Calculated properties

(0001)-oriented wurtzite-phase ZnO, surface-hydroxylated to 5.6 bridging OH groups/nm², surface Zn atom (bonded to 4 O, and to Cl of the adsorbate; 1.1 Å below the adsorbate-free surface's top heavy atom) beside intact adsorbed HfCl4, coverage = 0.92/nm2 by PBEsol ΔSCF on r²SCAN+rVV10 geometries (remark: its lab check passed, but had no case like this; the slab has an unscreened polarization field; the slab's own field lowers the top's lines by roughly 0.2 eV against the substrate's; a bond of the surface opens) → Zn 2p3/2 binding energy shift relative to the substrate peak 0.26 eV